With r²SCAN ΔSCF on r²SCAN+rVV10 geometries, we obtain for a surface Al atom (bonded to 4 O; 3.0 Å below the adsorbate-free surface's top heavy atom) beside reacted W(NtBu)2(NMe2)2 (turned into C12H31N4W (with H from the slab, on O)) on OH-terminated amorphous Al2O3 (7.2 OH nm⁻²) (surface coverage 0.45 nm⁻²) (remark: its lab check passed, but had no case like this; one small patch, and a learned potential made the glass; the surface is metastable, as it has a lower form; other products may be lower) a core-level Al 2p3/2 binding-energy shift (relative to the substrate's own line) of 0.14 eV, an initial-state part of the Al 2p3/2 shift (relative to the substrate's own line) of 0.03 eV and a final-state (screening) part of the Al 2p3/2 shift (relative to the substrate's own line) of 0.11 eV.